Simulation summary

crystal & symmetry & theory & remark & net moment [μB/atom] & experimental value \\
\hline
triclinic La$_{2}$W$_{2}$O$_{9}$ & - & r²SCAN+rVV10 & - & 0.0 & - \\
CeMnCl6 & P2/c & r²SCAN+U & - & 0.0 & - \\
triclinic In$_{2}$RuMoSe$_{6}$ & P-1 & r²SCAN+rVV10 & - & 0.0 & - \\
Fe5Si3 & P63/mcm & DFT (r2SCAN) & - & 0.0 & saturation moment per atom = 0.606 μB (D8_8 (Mn5Si3 type), 0 K) \\
monoclinic LiScMg$_{2}$Cr$_{4}$Si$_{4}$ & Pm & DFT (r2SCAN) & - & 1.2 & - \\
cubic LiMnNiSn & F-43m & DFT (r2SCAN) & - & 1.0 & - \\
hexagonal WSi & P-6m2 & DFT (r2SCAN) & - & 0.0 & - \\
orthorhombic TaRh$_{3}$Ge & Pnma & DFT (r2SCAN) & - & 0.0 & - \\
monoclinic Dy$_{2}$PdGeO$_{6}$ & P2$_{1}$/c & DFT (r2SCAN) & 4f moments left out & 0.0 & - \\
hexagonal LiMgCoMo$_{3}$N$_{6}$ & P-6c2 & DFT (r2SCAN) & - & 0.0 & - \\
BaCaSi & Pnma & SCAN & - & 0.0 & - \\
triclinic Cu$_{2}$SnO$_{4}$ & P-1 & r²SCAN+U & - & 0.0 & - \\